Calculations on hexagonal Sn5Sb (P6/mmm) with r2SCAN yield a n(Sn 5s) per atom summed over filled states of 1.6, an occupied Sn 5s band center relative to the Fermi level of -6.87 eV, a n(Sn 5p) per atom summed over filled states of 2.4, an occupied Sn 5p band center relative to the Fermi level of -3.28 eV, a n(Sb 5s) per atom summed over filled states of 1.7 and an occupied Sb 5s band center relative to the Fermi level of -9.13 eV. With r2SCAN, we obtain for trigonal YTiSbO6 (P312) a n(Sb 5p) per atom summed over filled states of 1.0, a centroid of the occupied Sb 5p PDOS (E_VBM = 0) of -4.22 eV, a n(O 2p) per atom summed over filled states of 5.0 and a centroid of the occupied O 2p PDOS (E_VBM = 0) of -1.91 eV. Calculations on cubic NbMnFeSn (F-43m) with r2SCAN yield a n(Nb 4d) per atom summed over filled states of 4.5, an occupied Nb 4d band center relative to the Fermi level of -2.32 eV, a n(Mn 3d) per atom summed over filled states of 5.9, an occupied Mn 3d band center relative to the Fermi level of -2.12 eV, a n(Fe 3d) per atom summed over filled states of 6.8 and an occupied Fe 3d band center relative to the Fermi level of -2.40 eV. With r2SCAN, we obtain for Ba2Zn6Ga3 (P-62m) a n(Ga 4p) per atom summed over filled states of 3.4 and an occupied Ga 4p band center relative to the Fermi level of -1.99 eV. With r2SCAN, we obtain for monoclinic ScCo3Zn9 (C2/m) a n(Sc 3d) per atom summed over filled states of 2.2, an occupied Sc 3d band center relative to the Fermi level of -1.93 eV, a n(Co 3d) per atom summed over filled states of 8.0, an occupied Co 3d band center relative to the Fermi level of -2.12 eV, a n(Zn 3d) per atom summed over filled states of 10 and an occupied Zn 3d band center relative to the Fermi level of -7.58 eV. With r2SCAN+U, we obtain for Na2CoF4 (Pbam) a n(Co 3d) per atom summed over filled states of 7.1, a centroid of the occupied Co 3d PDOS (E_VBM = 0) of -2.17 eV, a n(F 2p) per atom summed over filled states of 5.8 and a centroid of the occupied F 2p PDOS (E_VBM = 0) of -3.66 eV. Calculations on YNi4Sn6 (I-42m) with r2SCAN yield a n(Sn 5p) per atom summed over filled states of 2.7 and an occupied Sn 5p band center relative to the Fermi level of -3.81 eV. Calculations on dravite tourmaline NaMg3Al6Si6O18(BO3)3(OH)4 with r2SCAN yield a n(Al 3p) per atom summed over filled states of 0.7, a centroid of the occupied Al 3p PDOS (E_VBM = 0) of -4.40 eV, a n(H 1s) per atom summed over filled states of 0.3, a centroid of the occupied H 1s PDOS (E_VBM = 0) of -6.09 eV, a n(Si 3p) per atom summed over filled states of 0.9 and a centroid of the occupied Si 3p PDOS (E_VBM = 0) of -4.89 eV. With r2SCAN, we obtain for Y2MnPdC (P4/mmm) a n(C 2p) per atom summed over filled states of 3.5 and an occupied C 2p band center relative to the Fermi level of -2.71 eV. Calculations on monoclinic Cd2Ge3O8 (C2/m) with r2SCAN yield a n(Cd 4d) per atom summed over filled states of 9.9, a centroid of the occupied Cd 4d PDOS (E_VBM = 0) of -6.13 eV, a n(Ge 4s) per atom summed over filled states of 0.6, a centroid of the occupied Ge 4s PDOS (E_VBM = 0) of -7.54 eV, a n(Ge 4p) per atom summed over filled states of 0.9 and a centroid of the occupied Ge 4p PDOS (E_VBM = 0) of -4.44 eV. Calculations on orthorhombic Ba2TlIn (Amm2) with r2SCAN yield a n(Ba 5p) per atom summed over filled states of 5.9, an occupied Ba 5p band center relative to the Fermi level of -14.39 eV, a n(Tl 6s) per atom summed over filled states of 1.6, an occupied Tl 6s band center relative to the Fermi level of -6.40 eV, a n(Tl 6p) per atom summed over filled states of 2.6 and an occupied Tl 6p band center relative to the Fermi level of -1.34 eV. With r2SCAN+rVV10, we obtain for monoclinic Cu(SO4)2 (C2/m) a n(Cu 3d) per atom summed over filled states of 9.0, a centroid of the occupied Cu 3d PDOS (E_VBM = 0) of -3.50 eV, a n(S 3p) per atom summed over filled states of 1.2, a centroid of the occupied S 3p PDOS (E_VBM = 0) of -6.20 eV, a n(O 2p) per atom summed over filled states of 4.7 and a centroid of the occupied O 2p PDOS (E_VBM = 0) of -3.21 eV. Calculations on tetragonal MgCdZn2Se4 (I-42m) with r2SCAN+rVV10 yield a n(Cd 4d) per atom summed over filled states of 10, a centroid of the occupied Cd 4d PDOS (E_VBM = 0) of -7.75 eV, a n(Zn 3d) per atom summed over filled states of 10, a centroid of the occupied Zn 3d PDOS (E_VBM = 0) of -6.16 eV, a n(Se 4p) per atom summed over filled states of 5.2 and a centroid of the occupied Se 4p PDOS (E_VBM = 0) of -2.07 eV. Calculations on orthorhombic Sc4As3S (Cmmm) with r2SCAN yield a n(Sc 3d) per atom summed over filled states of 1.8, an occupied Sc 3d band center relative to the Fermi level of -3.23 eV, a n(As 4s) per atom summed over filled states of 1.6, an occupied As 4s band center relative to the Fermi level of -11.36 eV, a n(As 4p) per atom summed over filled states of 4.1 and an occupied As 4p band center relative to the Fermi level of -3.23 eV. With r2SCAN, we obtain for orthorhombic Y2GaAs (Cmcm) a n(Y 4d) per atom summed over filled states of 1.9, a n(Ga 4s) per atom summed over filled states of 1.1, an occupied Ga 4s band center relative to the Fermi level of -6.25 eV, a n(Ga 4p) per atom summed over filled states of 2.4, an occupied Ga 4p band center relative to the Fermi level of -1.87 eV and a n(As 4s) per atom summed over filled states of 1.5. With r2SCAN+rVV10, we obtain for rhombohedral RbK2BiCl6 (R3) a n(Rb 4p) per atom summed over filled states of 6.0, a centroid of the occupied Rb 4p PDOS (E_VBM = 0) of -8.70 eV, a n(K 3p) per atom summed over filled states of 6.0, a centroid of the occupied K 3p PDOS (E_VBM = 0) of -11.45 eV, a n(Bi 6s) per atom summed over filled states of 2.0 and a centroid of the occupied Bi 6s PDOS (E_VBM = 0) of -8.54 eV.